DFT results

At the DFT-PBE level, α-quartz SiO2 (P3221) shows an energy per atom referenced to the P41212 structure of -7.90 meV atom⁻¹.